1. Pb3CdS2Te2 (space group P4/mmm): PBE volume per atom 30 A^3/atom